crystal & space group & functional & volume [Å³ per atom] \\
\hline
CaYCu2Ga4 & Amm2 & r²SCAN & 17.7 \\